crystal, case, theory, remark, result
surface reaction MoO₂F₂(ads) + Si(CH₃)₃(ads) → MoO₂F(ads) + SiF(CH₃)₃(ads) on Mo(110), -, harmonic transition-state theory on optB88-vdW//rev-vdW-DF2, "the same calculation in rev-vdW-DF2 missed its lab check on barriers; a lower minimum lies just before the saddle; only an estimate, as no saddle converged; further bonds break past the saddle", "log10 of the forward rate constant in s⁻¹ (200 °C, per site at unit coverages) -2.2; log10 of the forward rate constant in s⁻¹ (300 °C, per site at unit coverages) 0.6; log10 of the forward rate constant in s⁻¹ (400 °C, per site at unit coverages) 2.6"
reaction Ru(acac)2(CO)* → Ru(acac)(CO)* + acac* on Ru(10-15), acac: acetylacetonate, harmonic transition-state theory on r²SCAN+rVV10//rev-vdW-DF2, "the same calculation in rev-vdW-DF2 missed its lab check on barriers; the barrier may be far too high, as the path may not begin at the reactant's lowest pose; no saddle, and the path may rise further", "log10 of the forward rate constant in s⁻¹ (200 °C) 8.9; log10 of the forward rate constant in s⁻¹ (300 °C) 9.3; log10 of the forward rate constant in s⁻¹ (400 °C) 9.7; log10 of the backward rate constant in s⁻¹ (300 °C, per site at unit coverages) 1.4"
decomposition of adsorbed CH₃C(N)NC to adsorbed CH₃CN and adsorbed CN on the Ir(111) surface, -, harmonic transition-state theory on optB88-vdW//rev-vdW-DF2, the same calculation in rev-vdW-DF2 missed its lab check on barriers, "log10 of the forward rate constant in s⁻¹ (200 °C) 4.9; log10 of the forward rate constant in s⁻¹ (300 °C) 6.5; log10 of the forward rate constant in s⁻¹ (400 °C) 7.7; log10 of the backward rate constant in s⁻¹ (300 °C, per site at unit coverages) 9.0"
bond scission of adsorbed CH₃CH(CH₂)OH that gives CH₃C(CH₂)OH* and H* on rhodium (111), -, harmonic transition-state theory on rev-vdW-DF2, this method missed its lab check on barriers, "log10 of the forward rate constant in s⁻¹ (200 °C) 9.6; log10 of the forward rate constant in s⁻¹ (300 °C) 10.2; log10 of the forward rate constant in s⁻¹ (400 °C) 10.7; log10 of the backward rate constant in s⁻¹ (300 °C, per site at unit coverages) 6.2"